Simulation summary

When a neutral Al vacancy in ZrRuAl (P31m) (27-atom cell) is calculated with r2SCAN, the density of states N(E) averaged over approximately EF ± 0.4 eV is 0.638 states/eV per atom.

We ran PBEsol on Zn on the Ag site (Zn_{Ag}) in Ag₂PtF₆ (R3̄, No. 148) (1-in-8 replacement) and found that its substitution energy is -1.13 eV.